Computed values

Ge on Ga's site with added H near the interface of Al2O3 on GaN(0001) (depth 3.5 Å in the GaN, Ga-polar (0001) face against Al2O3, interface 1) was studied in r²SCAN (remark: one site in one model; not checked against measurements), where its E_b (positive = bound) vs. H_i at 5.1 Å depth in GaN, E_F = E_CBM of GaN equals 0.76 eV.